Simulation summary

Within r²SCAN, Sc₄ZrIr₅ [P4/mmm, #123] is found to have a Sc 3d contribution to N(EF) in states per eV per Sc atom of 0.16, a Zr 4d contribution to N(EF) in states per eV per Zr atom of 0.67 and an Ir 5d contribution to N(EF) in states per eV per Ir atom of 0.27.
BiS [P3̄m1, #164] was studied in r2SCAN+rVV10, where its Bi 6s contribution to N(EF) in states per eV per Bi atom equals 0.005, its Bi 6p contribution to N(EF) in states per eV per Bi atom equals 0.13 and its S 3p contribution to N(EF) in states per eV per S atom equals 0.017.